DFT results

AlKSiO4 [P31c], point defect Ga_Si, 1 out of 6 by PBEsol → total spin magnetic moment of the cell 1 μB, maximum local spin moment 0.156 μB
GaBiO3 [R3c], (11-20) surface plane, film thickness 11.0 Å by HSE06@PBE → electron affinity (EA) 3.8 eV
Zn2SSe [R3m], (11-20) surface plane, film thickness 5.8 Å by PBE (remark: doubtful: it includes the strain energy of another functional's geometry) → surface energy σ 0.4 J m-2
Al2InP2As [Imm2], (100) surface plane, film thickness 4.0 Å by PBE+D3(BJ) (remark: doubtful: it includes the strain energy of another functional's geometry) → surface energy σ 0.8 J m-2
SnZnS2 [R3m], 2D slab, 1-layer by PBE0@PBE → computed Eg 3.1 eV
SnSrSe2 [R-3m], (11-20) surface plane, film thickness 8.8 Å by PBEsol → ionization energy 4.1 eV
CrB4 [Immm], (110) surface, 7.3 Å film by PBE (remark: doubtful) → work function Φ 5.2 eV
AlNi [R-3m], (11-20) surface plane, film thickness 8.1 Å by PBE (remark: doubtful: it includes the strain energy of another functional's geometry) → surface energy σ 1.7 J m-2
rutile VO2, (100) surface plane, film thickness 6.8 Å by PBEsol → work function Φ 5.7 eV; vs experiment: VO2 (P21/c): work function = 4.81 eV
wurtzite SiC, (10-10) surface plane, H-capped slab of thickness 8.0 Å by LDA → computed direct gap Eg,dir 3.098 eV; vs experiment: bulk SiC (cubic, F-43m): smallest direct gap = 6.0 eV (300 K)
HfZrSe2Te2 [C2/m] by PBE+D3(BJ) → mean interlayer distance 6.435 Å
polar orthorhombic HfO2 [Pca2_1], (100) surface plane, film thickness 10.5 Å by PBEsol → ionization energy 7.1 eV
RbBr [P4/mmm], point defect Se_Br, biaxial ε∥ = +1% on (001), 6.25% Se by PBE0@PBE → computed maximum gap around the Fermi energy 3.115 eV, computed energy of the lowest unoccupied state relative to the highest occupied state 2.325 eV, total spin magnetic moment of the cell 1 μB, maximum local spin moment 0.332 μB; vs experiment: undoped RbBr (rocksalt, Fm-3m): band gap = 7.4 eV
PtPdGeSi [Cm] by MACE-MPA-0 (machine-learned potential) → volume 16 Å³/atom
ZrI2 [Pmn21], sheet, 2 layers by HSE06@PBE → computed Eg 0.8 eV; vs experiment: bulk ZrI2 (β (WTe2 type), Pmn21): band gap = 0.1 eV (approximate, electrical)
MgO by r2SCAN → E_f -3.0 eV/atom; vs experiment: formation enthalpy = -601.7 kJ/mol (periclase, 298 K, coarse crystals)
Pb2K [Fd-3m], neutral point defect V_Pb, 24 atoms per supercell by PBE → mean outward displacement of first-shell atoms from the defect site 0.004 Å, largest host-atom relaxation distance 0.048 Å
Ga4Te3S [P3m1], point defect P_S, 1 out of 4 by PBE+D3(BJ) → energy of substitution 1.2 eV
Ta2O5 [Pmmn] by PBE → E_f -2.9 eV/atom; vs experiment: Ta2O5 (phase not stated): formation enthalpy = -2031.8 kJ/mol
CdPb4Te5 [I4/m], (110) surface plane, film thickness 21.2 Å by PBEsol → surface energy σ 0.3 J m-2
Heusler InAg2Li, (110) surface plane, film thickness 7.1 Å by r2SCAN (remark: doubtful: the cell's symmetry or starting geometry may have kept it from a lower structure) → work function Φ 4.1 eV
Al2Ga2Sb3As [R3m] by PBE (remark: doubtful) → E_f -0.2 eV/atom
tetragonal LaC2 [I4/mmm], point defect Ce_La, 1 out of 8 by PBE → energy of substitution 0.2 eV
rhombohedral Sb, (11-20) surface plane, film thickness 6.6 Å by optB88-vdW (remark: doubtful: it includes the strain energy of another functional's geometry) → surface energy σ 0.6 J m-2